Computed values

CCHCHC* → CHCHC* + C* on the Si-terminated C49-TiSi2(021) surface (a < c < b) by optB88-vdW//rev-vdW-DF2 (remark: not checked against measurements) → surface reaction energy ΔE, each adsorbate in its own cell -0.51 eV
pristine Ru(0001), reaction HfCp(NMe2)3 → Hf(C5H5)(NMe2)2* + NMe2* (HfCp(NMe2)3 = (cyclopentadienyl)tris(dimethylamido)hafnium) at a full inhibitor layer of butanal (bound by butanal → C4H7O* + ½ H2; 3.8 per nm²), less one molecule per cell,, 1.57 nm² cell by r2SCAN+rVV10 (remark: not checked against measurements; the inhibitors move aside, over an unknown barrier) → ΔE_r for forming the adsorbed products from the non-interacting reactants -0.99 eV
CCHCO* fragmentation step giving CHC* + CO* on an Co(0001) slab by RPBE//rev-vdW-DF2 (remark: not checked against measurements) → surface reaction energy ΔE, each adsorbate in its own cell -0.87 eV
CHOH* fragmentation step giving CH* + OH* on an Cu(111) slab by rev-vdW-DF2 (remark: not checked against measurements) → surface reaction energy ΔE, each adsorbate in its own cell -0.14 eV
amorphous AlN, reaction Al-N + NH3 → Al-NH2 + H-N of one molecule with one Al-N bond, mean over 3 typical bonds by rev-vdW-DF2 on r2SCAN+rVV10 geometries (remark: the same calculation in r2SCAN+rVV10 missed its lab check on reaction energies; a learned potential made the glass; the search is unsure in glasses with a metal; many such bonds gave no path; at some sites the attacked bond doesn't fully break; at some sites it includes a lasting rearrangement of the glass) → reaction energy relative to the gas-phase molecule and the pristine glass (negative = exothermic) 2.46 eV
amorphous ZrO2, reaction Zr-O + NH3 → Zr-NH2 + H-O of one molecule with one Zr-O bond, at one 2.02 Å bond picked as typical, with the attacked Zr bonded to 7 O, and the leaving O to 3 Zr at angles of 107° and 145° to the bond by rev-vdW-DF2 on r2SCAN+rVV10 geometries (remark: the same calculation in r2SCAN+rVV10 missed its lab check on reaction energies; a learned potential made the glass; other bonds change too; the search is unsure in glasses with a metal; the attacked bond doesn't fully break) → reaction energy relative to the gas-phase molecule and the pristine glass (negative = exothermic) 1.89 eV
BHCl2(a) → BHCl(a) + Cl(a) on the Mo(321) facet by RPBE//rev-vdW-DF2 (remark: not checked against measurements) → surface reaction energy ΔE, each adsorbate in its own cell -1.38 eV
the reaction CCHC* → CHC* + C* on Rh(211) by RPBE//rev-vdW-DF2 (remark: not checked against measurements) → surface reaction energy ΔE, each adsorbate in its own cell -0.83 eV
CF3C(O)2CHC(CF3)O* fragmentation step giving CHC(CF3)O* + CF3C(O)O* on an Ir(211) slab by r2SCAN+rVV10//rev-vdW-DF2 (remark: not checked against measurements) → surface reaction energy ΔE, each adsorbate in its own cell -1.33 eV
reaction cyclo[CH2CH2CH2CH2CH2]* → cyclo[CH2CH2CH2CH2CH]* + H* on Si-terminated CoSi2(111) by r2SCAN+rVV10//rev-vdW-DF2 (remark: not checked against measurements) → surface reaction energy ΔE, each adsorbate in its own cell -0.39 eV
the reaction CN* → C* + N* on Ni(111) by RPBE//rev-vdW-DF2 (remark: not checked against measurements) → surface reaction energy ΔE, each adsorbate in its own cell 0.55 eV
native oxide of Co metal (wurtzite CoO(0001) model, 5.7 bridging OH groups per nm²), reaction OH* + H2 → H* + H2O, 1.40 nm² cell by HSE06-D3(BJ)//r2SCAN+rVV10 (remark: not checked against measurements) → ΔE_r for forming the adsorbed products from the non-interacting reactants 0.04 eV, reaction energy to the fully separated products, referenced to the separated reactants 1.31 eV, net reaction energy with reactants and products at infinite separation and the surface annealed 0.97 eV, desorption energy of the gaseous by-product 1.27 eV
elementary step SiF2I2* → SiF2I* + I* on the Si-terminated (011) surface of MnP-type RhSi (axes b < a < c) by rev-vdW-DF2 (remark: not checked against measurements) → surface reaction energy ΔE, each adsorbate in its own cell -1.55 eV
reaction Al(CH3CH(CH2)CH3)(dmap)* → Al(CH3CH(CH2)CH3)* + dmap* on Al/Ni-terminated NiAl(110), dmap: 1-dimethylamino-2-propoxide by RPBE//rev-vdW-DF2 (remark: this method puts whole depositions too far uphill) → surface reaction energy ΔE, each adsorbate in its own cell 0.80 eV
α-cristobalite SiO2(101) with 4.9 single Si-OH groups per nm², reaction O-Sn(NMe2)3* → O-Sn(NMe2)(NMeCH2)* + HNMe2 (hydrogen transfer between ligands; following O-H* + Sn(NMe2)4 → O-Sn(NMe2)3* + HNMe2; the grafted Sn is bonded to one O of the surface), 1.63 nm² cell by ωB97M-V//r2SCAN+rVV10 with a CCSD(T) cluster correction (remark: not checked against measurements; other bonds change too) → reaction energy ΔE_r to the isolated products 0.02 eV, reaction energy to the adsorbed products, before desorption -0.22 eV, desorption energy of the gaseous product 0.25 eV
Al–Me-amd bond scission in Al(Me-amd)(CH3)2* to Al(CH3)2* + Me-amd* on the Al/Sc-terminated Al3Sc(111) slab, Me-amd: N,N'-dimethylacetamidinate by RPBE//rev-vdW-DF2 (remark: this method puts whole depositions too far uphill) → surface reaction energy ΔE, each adsorbate in its own cell -0.03 eV
transfer of one hydrogen atom from adsorbed Mo(NH2)(OH) to the Mo/N-terminated β-Mo2N(001) surface to leave adsorbed MoO(NH2) by optB88-vdW//rev-vdW-DF2 (remark: this method puts whole depositions too far uphill; the program warned about an electronic state) → surface reaction energy ΔE, each adsorbate in its own cell -0.69 eV
bare GaN(10-10), etch step *GaCl + HCl(g) → *GaCl-Cl + H (on 1 N) (HCl splitting its H-Cl bond; once the site has reacted with 1 HCl), 0.99 nm² cell by rev-vdW-DF2//r2SCAN+rVV10 (remark: not checked against measurements; other bonds change too) → relative energy of the product (separated reactants = 0) -2.38 eV
cleavage of hydrogen from surface-bound SiHN(CH3)2, with SiN(CH3)2 and H both staying adsorbed, on tetragonal WSi2(112) terminated by silicon by RPBE//rev-vdW-DF2 (remark: not checked against measurements; the surface itself rearranges) → surface reaction energy ΔE, each adsorbate in its own cell -0.07 eV
CH3CH2CH2CH2(ads) → CH3CH2CH2CH(ads) + H(ads) on Al-terminated γ-TiAl(110) by rev-vdW-DF2 (remark: not checked against measurements) → surface reaction energy ΔE, each adsorbate in its own cell -0.55 eV
the reaction CH2CC* → CHCC* + H* on Al-terminated Al3Ta(110) by RPBE//rev-vdW-DF2 (remark: not checked against measurements) → surface reaction energy ΔE, each adsorbate in its own cell -0.07 eV
bare NiSi(010), in the setting Pnma, whose b is the shortest axis, reaction BuSH → C4H9S* + H* (by C-H scission; BuSH = butanethiol), 1.13 nm² cell by RPBE//r2SCAN+rVV10 (remark: not checked against measurements; the slab has a lower form) → ΔE_r for forming the adsorbed products from the non-interacting reactants 1.08 eV
Si(100)-(2×1), with one H on each dimer atom, reaction Si-H* + BCl3 → Si-Cl* + BHCl2, 1.18 nm² cell by rev-vdW-DF2//r2SCAN+rVV10 (remark: not checked against measurements) → ΔE_r for forming the adsorbed products from the non-interacting reactants -0.29 eV, reaction energy to the fully separated products, referenced to the separated reactants -0.22 eV, desorption energy of the gaseous by-product 0.07 eV
surface reaction Al(CH3CH(CH3)O)I2(ads) → AlI2(ads) + CH3CH(CH3)O(ads) on the Al termination of Al3Ti(110) by r2SCAN+rVV10//rev-vdW-DF2 (remark: this method puts whole depositions too far uphill) → surface reaction energy ΔE, each adsorbate in its own cell 0.43 eV